Computed values

Rh2BiSb (P21/c) was studied in r2SCAN meta-GGA, where its incompressibility equals 133 GPa.
CrV3O9 (C2/c) was studied in r2SCAN+U, where its E above hull equals 16 meV/atom and its mass density equals 2.97 g/cm3.
Within r2SCAN meta-GGA, PrTl (Pm-3m) is found to have a mean atomic volume of 30.0 Å³ per atom.
Li3Ni(AsO4)(CO3) (P2_1/m) was studied in HSE06 hybrid DFT, where its theoretical smallest direct band-gap energy E_g,dir equals 5.55 eV.
Within r2SCAN meta-GGA, Hf2CrIr (P4/mmm) is found to have a heat of formation of -0.49 eV/atom.
Ba3LaYS6 (R-3c) was studied in r2SCAN+rVV10, where its splitting of the top two valence bands equals 0.00 eV.
Within r2SCAN meta-GGA, Cd2PdNpO6 (C2/m) is found to have an effective mass of holes in the b direction of 1.6 m_e, a m_h at 4° to [001] of 2.8 m_e and a m_h* (4° from a*) of 24 m_e.
Ca2Pt7CuP3 (I-4m2) was studied in r2SCAN meta-GGA, where its energy width ΔE of the hyperbolic window equals 0.00 eV and its interband ε_2 averaged over 800–2500 nm equals 43.
MgSn3 (Pm-3m) was studied in r2SCAN meta-GGA, where its elastic shear modulus equals 12.1 GPa, its tensile modulus equals 33.6 GPa, its transverse contraction ratio equals 0.39, its mass density equals 6.19 g/cm3, its modulus of hydrostatic compression equals 51.0 GPa and its A_U equals 0.55.
NaCrSe2 (R-3m) was studied in r2SCAN meta-GGA, where its Bader partial charge averaged over Na sites equals 0.85 e, its Bader partial charge averaged over Cr sites equals 1.29 e and its Bader partial charge averaged over Se sites equals -1.07 e.
ThAu2Si2 (I4/mmm) was studied in r2SCAN meta-GGA, where its ratio of absorption cross-section to particle volume for a small sphere suspended in water at wavelengths of 400 to 700 nm equals 12 μm²/μm³ and its ratio of absorption cross-section to particle volume for a small sphere suspended in water at wavelengths of 700 to 1350 nm equals 5.1 μm²/μm³.
Ca2InGa6 (P-3m1) was studied in r2SCAN meta-GGA, where its elastic shear modulus equals 22.6 GPa, its tensile modulus equals 59.8 GPa, its transverse contraction ratio equals 0.32, its mass density equals 5.47 g/cm3, its modulus of hydrostatic compression equals 56.4 GPa and its A_U equals 1.4.
RbAcF4 (P4/mmm) was studied in r2SCAN meta-GGA, where its n-type DOS effective mass equals 0.52 m_e, its conduction band effective density of states N_c at 300 K equals 9.5e+18 cm^-3, its CB1–CB2 separation equals 1.12 eV, its m_h* equals 4.6 m_e, its m*_DOS,h equals 5.8 m_e and its valence-band effective DOS at 300 K equals 3.5e+20 cm^-3.
Ca3Au2Zn (Pnma) was studied in r2SCAN meta-GGA, where its density of states at the Fermi energy equals 0.60 per eV per atom.
Within r2SCAN meta-GGA, Sc2CuAl (Fm-3m) is found to have a Fermi-level DOS projected onto Sc 3d orbitals (per eV per Sc atom) of 0.88, a Fermi-level DOS projected onto Cu 3d orbitals (per eV per Cu atom) of 0.17 and a Fermi-level DOS projected onto Al 3p orbitals (per eV per Al atom) of 0.28.
Rb2NbI6 (C2/m) was studied in r2SCAN+rVV10, where its magnitude of e²qQ/h at the Nb site equals 83.3 MHz and its max. NQR freq. (Nb) equals 13.9 MHz.
Ta4AuSiC2 (P-6m2) was studied in r2SCAN meta-GGA, where its 2p-projected electron count per C site in the occupied bands equals 3.3 and its barycentre of the filled part of the C 2p band referenced to the Fermi energy equals -5.18 eV.
In experiments on SiO2 (phase not stated), the formation enthalpy is -217.7 kcal/mol (298 K, crystalline). silicon dioxide (SiO2) (Ia-3d) was studied in r2SCAN meta-GGA, where its heat of formation equals -3.01 eV/atom.
Ba2Mg4AgIn3 (P-4m2) was studied in r2SCAN meta-GGA, where its intraband plasma frequency equals 3.63 eV, its root-mean-square Fermi velocity equals 5.47 ×10⁵ m/s, its bulk resistivity × electron mean free path equals 21.8 ×10⁻¹⁶ Ω m², its lowest plasma frequency ω_p equals 2.48 eV, its maximum plasma energy ħω_p equals 4.08 eV and its resistivity scaling figure of merit ρλ for the best axis equals 17.6 ×10⁻¹⁶ Ω m².
CrCoRh6 (P4/mmm) was studied in r2SCAN meta-GGA, where its maximum integrated spin magnetization within an atomic sphere equals 2.61 Bohr magnetons.
C7H6ClNO4S (P-1) was studied in r2SCAN+rVV10, where its hole effective mass m_h* at 9° to the [1−10] axis equals 6.7 m_e, its hole effective mass m_h* at 15° to the [11−1] axis equals 15 m_e and its hole effective mass m_h* at 21° to the [011] axis equals 25 m_e.
UAsSe (P4/nmm) was studied in r2SCAN meta-GGA, where its barycentre of the filled part of the As 4p band referenced to the Fermi energy equals -3.09 eV, its 4p-projected electron count per Se site in the occupied bands equals 4.4 and its barycentre of the filled part of the Se 4p band referenced to the Fermi energy equals -3.53 eV.
Within r2SCAN+rVV10, Ca3Bi5 (I-4m2) is found to have a C11 of 58.8 GPa, a C12 of 38.4 GPa, a C13 of 37.3 GPa, a C33 of 48.1 GPa, a C44 of 5.4 GPa and a C66 of 25.6 GPa.
Within r2SCAN meta-GGA, Zr3SnC (Cmcm) is found to have an electric field gradient (EFG) V_zz at tin nuclei of 16.7 ×10²¹ V/m², an EFG asymmetry parameter η at the Sn site of 0.52, an electric field gradient (EFG) V_zz at carbon nuclei of 0.18 ×10²¹ V/m² and an EFG asymmetry parameter η at the C site of 0.95.